Ni2TaSi2 in No. 139
functional: BLYP
volume: 13.6 Å³ per atom

YBa in No. 194
functional: DFT-r2SCAN
remark: doubtful
mean Fermi velocity: 2.350 10⁵ m/s

BeAl2Te3Se in P1
functional: DFT-r2SCAN
calculated smallest direct gap: 2.120 eV

B2NAs in No. 115
functional: TASK
calculated band gap: 0.27 eV

TaNbWMo in P4mm
functional: optB88-vdW
density of states within about 0.2 eV of the Fermi level: 0.607 states/eV per atom
mean Fermi velocity: 7.201 10⁵ m/s

GaCuC4P2N2 in No. 35
functional: DFT-PBEsol
static permittivity: 3.9

HgO2 in Pa-3, at 15 GPa
functional: DFT (LDA)
density of states within about 0.4 eV of the Fermi level: 0.231 states/eV per atom

Rb2SICl3Br2 in No. 42
functional: DFT-PBEsol
energy of formation: -1.01 eV per atom